Calculated properties

crystal, space group, system, theory, remark, result
tetragonal tungsten disilicide, I4/mmm, "vacancy-mediated Os diffusion, on W's site, paired with a vacancy of W", DFT-r2SCAN, -, "net atomic charge of Os from Bader analysis, lowest-energy state -1.18 e; Os magnetic moment in the lowest-energy configuration 0 μ_B; relaxation volume in the lowest-energy state -4.7 Å3; shortest Os-Si distance in the lowest-energy state 2.59 Å; shortest Os-W distance in the lowest-energy state 3.18 Å"
hexagonal La2O3, P-3m1, "N on O's site next to Zr on La's site, charge 0, on the O site with 4 La at 2.37 to 2.45 Å, atom: O with 1 Zr at 2.05 Å and 3 La at 2.46 to 2.61 Å, 2.0 Å from the defect", DFT-r2SCAN, -, O Bader charge q (ground state) -1.37 e; O Bader charge variation ΔQ with respect to the perfect lattice -0.01 e
"zinc-blende ZnS(110) with one H₂S per outermost Zn, two thirds intact and one third as SH + H", -, "surface S atom (bonded to Zn, and to Ti of the adsorbate; accepting 2 H bonds from S; 0.1 Å below the adsorbate-free surface's top heavy atom) beside the adsorbed product of the step S-H* + TiCl4 → S-TiCl3* + HCl, coverage 0.82 per nm²", r2SCAN ΔSCF on r2SCAN+rVV10 geometries, "its lab check passed, but had no case like this; the surface is metastable, as it has a lower form; the product may have lower forms", "S 2p3/2 binding energy (referenced to the vacuum level of the adsorbate-free surface, calibrated to one measured line) 166.28 eV; S 2p3/2 core-level shift with respect to the substrate line -0.09 eV; initial-state contribution to the substrate-referenced sulfur 2p3/2 binding-energy shift -0.28 eV; S 2p3/2 XPS shift due to final-state effects, measured from the substrate's own peak 0.19 eV"
monoclinic gallium oxide, -, "v_O–S_O pair, charge +1, spin 1/2, on the O site with 3 Ga at a mean 1.91 Å and the O site with 3 Ga at a mean 1.91 Å, about C1 symmetry, nucleus: S with 3 Ga at 2.19 to 2.37 Å, part of the defect, 2.78 Å from the atom with the most spin", PBEsol on HSE06 geometries, this charge is never the stable one, quadrupole coupling constant (QCC) eQV_zz/h for sulfur-33 6.54 MHz; N↑ − N↓ in the atom's Voronoi cell 0.077 electrons
amorphous In-Ga-Zn-O (In:Ga:Zn = 3:1:2), -, "Ga atom (bonded to 4 O; 3.78 Å from the defect) at interstitial H (charge +1; as a hydroxyl; nearest metals Zn at 2.4 Å, Zn at 2.5 Å, Zn at 2.7 Å, Zn at 2.8 Å and Ga at 3.1 Å)", DFT-r2SCAN, "not checked against measurements; a learned potential made the glass; without the cell's charged background, about 0.2 eV higher per unit of positive charge; with the core hole its sign may differ", "initial-state Ga 1s core-level binding energy shift relative to the Ga average in the defect-free film 0.00 eV; initial-state contribution to the Ga 1s binding energy shift, referenced to the same atom with no defect present 0.01 eV"
ligand-exchange pathway from InF₃ + GeH₄ to InHF₂ + GeH₃F in the gas phase, -, -, transition-state theory with Eckart tunneling on r2SCAN-D4//ωB97X-D3(BJ), not checked against measurements, log₁₀ of the second-order rate constant (cm³ molecule⁻¹ s⁻¹) in the infinite-pressure limit at 100 °C -13.9; log₁₀ of the second-order rate constant (cm³ molecule⁻¹ s⁻¹) in the infinite-pressure limit at 200 °C -13.6; log₁₀ of the second-order rate constant (cm³ molecule⁻¹ s⁻¹) in the infinite-pressure limit at 300 °C -13.4; log₁₀ of the second-order rate constant (cm³ molecule⁻¹ s⁻¹) in the infinite-pressure limit at 400 °C -13.2
hexagonal Ti₂AlC, P6₃/mmc, "vacancy-mediated Ni diffusion, on Al's site, paired with a vacancy of Al", PBEsol on r2SCAN geometries, the same calculation in r2SCAN missed its lab check; a lower path may be missing; diffusion in real samples may be far faster, activation energy for diffusion including the vacancy formation energy relative to bulk aluminum 3.70 eV
gaseous TeCl(NEt2), -, name: chloro(diethylamido)tellurium, ωB97M-V//ωB97X-D3(BJ), not checked against measurements; spin-contaminated, anion VDE 2.96 eV
gas-phase reaction W(CH₃)₅F + HF → W(CH₃)₄F₂ + CH₄, -, -, CCSD(T)//ωB97X-D3(BJ), the same calculation in ωB97M-V missed its lab check on transition metals' reaction enthalpies, reaction enthalpy ΔHr (298 K) -146.9 kJ mol⁻¹
cubic molybdenum, Im3̄m, "vacancy-mediated Cd diffusion, on Mo's site, paired with a vacancy of Mo", RPBE on r2SCAN geometries, the same calculation in r2SCAN missed its lab check on differences between solutes, diffusion activation energy at the equilibrium vacancy concentration 3.60 eV; activation energy of diffusion at a fixed vacancy concentration 0.81 eV
amorphous In-Ga-Zn-O (In:Ga:Zn = 1:1:2), -, "O atom (bonded to 2 In and 2 Zn at 1.97 to 2.17 Å), defect-free, quenched sample 7", HSE06 on r2SCAN geometries, "such values missed their lab check; a learned potential made the glass; the sign means little, as η is near 1", ¹⁷O NMR quadrupolar coupling parameter C_Q -1.65 MHz
MgO, Fm-3m, "F on O's site next to Sc on Mg's site, charge +1, spin 1/2, about C2v symmetry, nucleus: Sc with 5 O at 2.12 to 2.20 Å and 1 F at 2.26 Å, part of the defect and with the most spin", DD-PBE0 on HSE06 geometries, "not checked against measurements; the sign means little, as η is near 1", ⁴⁵Sc quadrupolar coupling constant CQ -13.5 MHz
α-In2Se3-type monolayer of Al2Se3 in its polar form, -, "the polar form is taken with its fourfold metal below and sixfold above, in an applied vertical field D/ε0, positive upward, atoms held fixed, steps are vacuum above minus below, without the applied field's own drop", DFT (LDA), not checked against measurements, potential step at an applied field of -2 V/nm -3407.5 mV; potential step at an applied field of -1 V/nm -2610.5 mV; potential step at an applied field of -0.4 V/nm -2132.1 mV; potential step at an applied field of 0 V/nm -1813.1 mV; potential step at an applied field of 0.4 V/nm -1493.9 mV; potential step at an applied field of 1 V/nm -1014.9 mV
low-cristobalite SiO₂(101) with 4.9 single silanol groups per square nanometre, -, "reaction O-Ni(EtCp)* + H2O → O-Ni(OH)* + EtCpH (co-reactant's ligand exchange; following O-H* + Ni(EtCp)2 → O-Ni(EtCp)* + EtCpH; the grafted Ni is bonded to one O and one OH of the surface), 1.63 nm² cell", ωB97M-V//r2SCAN+rVV10, r2SCAN+rVV10 missed its lab check on barriers; a lower path may exist, "forward reaction barrier from the adsorbed state 1.36 eV; ΔETS with reactants at infinite separation as reference 0.59 eV; barrier for the back reaction of the adsorbed products 0.53 eV; max(Ej − Ei) over all states i and later states j of the reaction path, including the desorbed state 1.64 eV"
amorphous In-Ga oxide (In:Ga = 3:1), -, "Ga atom (bonded to 4 O; 2.95 Å from the defect) at an O vacancy (charge +2; the missing O was bonded to 3 In; nearest metals In at 2.4 Å, In at 2.6 Å, In at 2.8 Å, In at 2.8 Å and Ga at 2.9 Å)", HSE06 on r2SCAN geometries, such values missed their lab check; a learned potential made the glass, ⁷¹Ga NMR quadrupolar coupling parameter C_Q 8.3 MHz
Cu2O, Pn-3m, "Cl on O's site next to a vacancy of Cu, charge 0", DFT-r2SCAN, "such values missed their lab check, which had only other elements", average change in copper 2p binding energy from its perfect-crystal value for 3 atoms 2.5 Å from the defect center (initial-state approximation) 0.22 eV; average change in copper 2p binding energy from its perfect-crystal value for 6 atoms 3.2 Å from the defect center (initial-state approximation) -0.08 eV; average change in copper 2p binding energy from its perfect-crystal value for 2 atoms 3.4 Å from the defect center (initial-state approximation) -0.16 eV; initial-state Cu 2p core-level binding energy shift relative to the pristine crystal for an atom 3.5 Å from the defect center -0.14 eV; average change in copper 2p binding energy from its perfect-crystal value for 3 atoms 4.6 Å from the defect center (initial-state approximation) 0.17 eV